First-principles data

crystal & system & functional & ionisation energy [eV] \\
\hline
benitoite-type BaSnSi₃O₉(112̄0) surface & terminated by half a layer of Si₂O₄, with O beneath, from the bulk band edges & DFT-HSE06 & 8.88 \\